Simulation summary

With DFT (r2SCAN), we obtain for AgPd₂RhMg₄ (R3̄m, No. 166) (biaxially strained by +1% in the (0001) plane) a lattice parameter a of 4.524 Å, a unit cell dimension c of 21.82 Å, a theoretical density of 6.707 g/cm³, an average nearest-neighbor distance of 2.677 Å, a shortest Ag–neighbor distance in the first coordination shell of 2.797 Å and a maximum distance from Ag to its first-shell neighbors of 3.163 Å.